First-principles data

## BaAu₆Ge₂ (P4/mmm)
r2SCAN results
calculated band-gap energy (incl. SOC): 0.00 eV

## Y₂Zr₃Ir₂ (C2/m)
r2SCAN results
calculated band-gap energy (incl. SOC): 0.00 eV